Simulation summary

HfCa4As4 in P-1 was studied in r2SCAN meta-GGA, where its heat of formation equals -1.32 eV per atom.